First-principles data

1. gas-phase dissociation GeMe3I → GeMe2I + CH3: B2GP-PLYP-D3(BJ)//ωB97X-D3(BJ) (remark: not checked against measurements) bond dissociation energy at 0 K 3.29 eV
2. gas-phase dissociation NbO(OMe)3 → Nb(OMe)3 + O: B2GP-PLYP-D3(BJ)//ωB97X-D3(BJ) (remark: not checked against measurements) bond dissociation energy at 0 K 7.83 eV
3. single Ir adatom on 4H-SiC(0001), with one H on each top Si atom, including any reaction with the surface: GGA-PBEsol (remark: the same calculation in r2SCAN+rVV10 missed its lab check; it reacts with the surface, and a lower structure may well be missing) energy released on adsorbing a free atom from vacuum (positive if exothermic) 5.92 eV
4. FE PbTiO3 (tetragonal, P4mm, (001) orientation) between the Rh-terminated faces of two RhAl(001) electrodes shorted together, 16 cation planes thick, ending in TiO2 below and PbO above, CsCl-type RhAl strained to fit the film, abrupt single-domain model, polarized toward the top interface, planes counted from the interface that the polarization points away from: r²SCAN+rVV10 (remark: not checked against measurements; the electrode is strained by up to 7.8%) g(EF) for cation layer 13 0.00081 per eV per cation, g(EF) for cation layer 14 0.0043 per eV per cation, g(EF) for cation layer 15 0.027 per eV per cation, g(EF) for cation layer 16 0.13 per eV per cation